Computed values

## CuAl2 in I4/mcm, dissolved Mn, rich limits set by the pure elements or spontaneous vacancies, ignoring other compounds
RPBE on r2SCAN geometries results
remark: the same calculation in r2SCAN missed its lab check; this route is in doubt
equilibrium Ea for Al-vacancy-assisted diffusion from the ground-state site, Cu-rich: 1.62 eV
activation energy for Al-vacancy-mediated diffusion at equilibrium under Al-rich conditions, referenced to the most stable site: 2.46 eV

## TiAl3 in I4/mmm, La dissolved, rich limits from the elemental reference phases or the onset of spontaneous vacancy formation, neglecting secondary compound phases
optB86b-vdW on r2SCAN geometries results
remark: the same calculation in r2SCAN missed its lab check
equilibrium Ea for Al-vacancy-assisted diffusion from the ground-state site, Ti-rich: 2.56 eV
activation energy for Al-vacancy-mediated diffusion at equilibrium under Al-rich conditions, referenced to the most stable site: 4.47 eV